DFT results

formula	space group	case	method	remark	result
RuWO5	No. 38	Se replacing O (Se_O) (next to 2 Ru and 1 W), site fraction 1/20	optB88-vdW	doubtful: the cells may differ in a second way, such as a distortion that only some of them made, so their differences needn't come from the stated change	density of states within about 0.4 eV of the Fermi level 0.255 states/eV per atom
Sc6Sb3AsSe2	No. 12	-	vdW-DF-cx	-	density of states within about 0.4 eV of the Fermi level 0.414 states/eV per atom
Ta2RuSi2	No. 12	neutral Ta vacancy (V_Ta), 30 atoms per supercell, pure elements as reference	optB86b-vdW	doubtful: it includes the strain energy of another functional's geometry	formation energy 2.61 eV
Co2Pt	No. 139	-	LDA	-	density of states within about 0.2 eV of the Fermi level 0.979 states/eV per atom; mean Fermi velocity 3.594 10⁵ m/s; spin polarisation near the Fermi level -46.49 %; largest spin moment on one atom 1.659 μB